{"formula": "CdI2-type HfS2", "case": "substitutional lithium impurity at the hafnium site", "xc": "r²SCAN+rVV10", "d_min(Li–S), q = +1 [Å]": 2.31, "magnitude of the Li displacement from its lattice site for defect charge +1 [Å]": 0.53, "d_min(Li–S), q = -1 [Å]": 2.37, "magnitude of the Li displacement from its lattice site for defect charge -1 [Å]": 0.46, "d_min(Li–S), q = -3 [Å]": 2.60, "magnitude of the Li displacement from its lattice site for defect charge -3 [Å]": 0.02}